Simulation summary

Formula	Symmetry	Functional	Vibrational free energy F_vib at T = 50 K [meV/atom]	Vibrational free energy F_vib at T = 100 K [meV/atom]	Vibrational free energy F_vib at T = 200 K [meV/atom]	Vibrational free energy F_vib at T = 298 K [meV/atom]	Vibrational free energy F_vib at T = 600 K [meV/atom]	Vibrational free energy F_vib at T = 1000 K [meV/atom]
lithium hexafluoroplatinate(IV)	P42/mnm	r2SCAN meta-GGA	59	58	47	29	-63	-243